Formula, Space group, Case, Functional, Result
SnHfO₄, P4̄2₁m, "ε_[110] = -3%, uniaxial", PBEsol, hole effective mass mh* harmonically averaged over directions 1.697 m_e; E(ε) − E(0) 13.35 meV per atom; longitudinal stress in uniaxial tension (+) or compression (−) -11.39 GPa
Ga₅AlN₆, R3, -, PBE, hole effective mass mh* harmonically averaged over directions 0.451 m_e